thermal ALD of HfSi on Si-terminated HfSi(210) (axes b < c < a) from Hf(N(CH3)2)3Cp, then SiH2I2, doses: 10 Pa for 2 s then 100 Pa for 10 s, with 5 s purges by a mean-field microkinetic model on optB88-vdW//rev-vdW-DF2 (worse than guessing on published processes) (remark: this model missed its lab check; the model has no sink for the precursor's carbon, so any that stays limits growth; no growth of HfSi, with solid C favoured; that may be false, as this functional puts deposition too far uphill) -> net Hf growth per cycle at 100 °C 0.00 atoms/nm², net Si growth per cycle at 100 °C 0.00 atoms/nm²